First-principles data

RhCuAl4 in P4/mmm, at 5 GPa / DFT (LDA) / density of states within about 0.2 eV of the Fermi level 0.452 states/eV per atom